| formula | theory | remark | effective workfunction Φ_eff [eV] |
|---|---|---|---|
| Cr3Si on amorphous HfO2 | DFT (r2SCAN) | a learned potential made the glass; this method failed a lab check: effective work function on HfO₂ | 3.976 |
| film of V3Tl on a-ZrO2 | DFT (r2SCAN) | a learned potential made the glass; this method failed a lab check: effective work function on HfO₂ | 4.129 |
| film of LaSn on a-HfO2 | DFT (r2SCAN) | a learned potential made the glass; this method failed a lab check: effective work function on HfO₂ | 3.335 |
| largely disordered AlBe on amorphous Al2O3 with 4.5 O/nm² between them | DFT (r2SCAN) | a learned potential made the glass; this method failed its lab check | 3.167 |
| film of crystalline Ti3YN4 on a-HfO2, with 4.5 O/nm² at the interface | DFT (r2SCAN) | a learned potential made the glass; this method failed its lab check | 4.534 |
| film of crystalline Nb3Ir on a-HfSiO4, with 7 O/nm² at the interface | DFT (r2SCAN) | a learned potential made the glass; this method failed its lab check | 4.494 |
| film of Al3Pd on a-HfO2 | DFT (r2SCAN) | a learned potential made the glass; this method failed a lab check: effective work function on HfO₂ | 3.471 |
| film of crystalline Re3Hf on a-ZrO2 | DFT (r2SCAN) | a learned potential made the glass; this method failed its lab check | 3.888 |
| film of Ba3Ni on a-HfSiO4 | DFT (r2SCAN) | a learned potential made the glass; this method failed a lab check: effective work function on HfO₂ | 3.600 |
| Al3Co on amorphous ZrO2 | DFT (r2SCAN) | a learned potential made the glass; this method failed a lab check: effective work function on HfO₂ | 3.645 |
| film of Mn3Al on a-Al2O3 | DFT (r2SCAN) | a learned potential made the glass; this method failed a lab check: effective work function on HfO₂ | 3.901 |
| film of crystalline Mo3NbN4 on a-ZrO2, with 4.5 O/nm² at the interface | DFT (r2SCAN) | a learned potential made the glass; this method failed its lab check | 4.727 |